First-principles data

r2SCAN shifted to the HSE06 gap gives ABW-type LiZnAsO4·H2O a static refractive index n(0) of 1.61, an optical permittivity ε_opt of 2.58, an optical constant n at 589 nm of 1.62, a Δn (long-wavelength limit) of 0.019, a 589 nm birefringence of 0.019 and a reciprocal dispersive power of 52. r2SCAN shifted to the HSE06 gap predicts that TlNpF5 [Immm] has a static refractive index n(0) of 1.49, an optical permittivity ε_opt of 2.23, an optical constant n at 589 nm of 1.51, a Δn (long-wavelength limit) of 0.052, a 589 nm birefringence of 0.055 and a reciprocal dispersive power of 53. r2SCAN shifted to the HSE06 gap predicts that FrCuH4 [C2/m] has a static refractive index n(0) of 1.76, an optical permittivity ε_opt of 3.10, an optical constant n at 589 nm of 1.83, a Δn (long-wavelength limit) of 0.043, a 589 nm birefringence of 0.040 and a reciprocal dispersive power of 12. r2SCAN+U shifted to the HSE06 gap gives Ba2YCrO6 [Fm-3m] a static refractive index n(0) of 2.49, an optical permittivity ε_opt of 6.18, an optical constant n at 589 nm of 1.32, an energy at which direct absorption first reaches 1 per micrometre of 1.85 eV, a computed onset energy in excess of the band gap Eg of 0.00 eV and an energy at which direct absorption first reaches 10 per micrometre of 1.86 eV. r2SCAN+U shifted to the HSE06 gap predicts that K3ZnNi2F9 [P4/mmm] has a static refractive index n(0) of 1.50, an optical permittivity ε_opt of 2.24, an optical constant n at 589 nm of 1.51, a Δn (long-wavelength limit) of 0.001, a 589 nm birefringence of 0.001 and a reciprocal dispersive power of 80. r2SCAN shifted to the HSE06 gap gives Ga4SnO8 [C2/m] a static refractive index n(0) of 1.84, an optical permittivity ε_opt of 3.37, an optical constant n at 589 nm of 1.86, a Δn (long-wavelength limit) of 0.046, a 589 nm birefringence of 0.045 and a reciprocal dispersive power of 42. Experimentally, CdI2 (phase not stated) has a refractive index of 2.7 (at 600 nm), an electronic permittivity of 4.3 (along c, infrared reflectivity) and a size of the birefringence of 0.2 (single crystal, at 650 nm, approximate, uniaxial negative). r2SCAN+rVV10 shifted to the HSE06 gap gives 6H-cadmium iodide [P-3m1] a static refractive index n(0) of 2.23, an optical permittivity ε_opt of 4.97, an optical constant n at 589 nm of 2.34, a Δn (long-wavelength limit) of 0.030, a 589 nm birefringence of 0.032 and a reciprocal dispersive power of 16. r2SCAN shifted to the HSE06 gap gives Rb3Ho(AsO4)2 [P-3m1] a static refractive index n(0) of 1.67, an optical permittivity ε_opt of 2.78, an optical constant n at 589 nm of 1.69, a Δn (long-wavelength limit) of 0.009, a 589 nm birefringence of 0.009 and a reciprocal dispersive power of 56. r2SCAN+rVV10 shifted to the HSE06 gap gives C7H7BrOS [P2_12_12_1] a static refractive index n(0) of 1.77, an optical permittivity ε_opt of 3.14, an optical constant n at 589 nm of 1.82, a Δn (long-wavelength limit) of 0.351, a 589 nm birefringence of 0.394 and a reciprocal dispersive power of 25. r2SCAN shifted to the HSE06 gap gives KNa3FeH6 [R-3m] a static refractive index n(0) of 1.68, an optical permittivity ε_opt of 2.82, an optical constant n at 589 nm of 1.73, a Δn (long-wavelength limit) of 0.007, a 589 nm birefringence of 0.014 and a reciprocal dispersive power of 17. r2SCAN+U shifted to the HSE06 gap gives Cs2KCeF6 [Fm-3m] a static refractive index n(0) of 1.47, an optical permittivity ε_opt of 2.17, an optical constant n at 589 nm of 1.48, a reciprocal dispersive power of 75, an energy at which direct absorption first reaches 1 per micrometre of 5.21 eV and a computed onset energy in excess of the band gap Eg of 1.52 eV. r2SCAN+U shifted to the HSE06 gap predicts that AmMo(PO4)2 [C2/m] has a static refractive index n(0) of 1.83, an optical permittivity ε_opt of 3.33, an optical constant n at 589 nm of 1.97, a Δn (long-wavelength limit) of 0.081, a 589 nm birefringence of 0.422 and an energy at which direct absorption first reaches 1 per micrometre of 2.12 eV.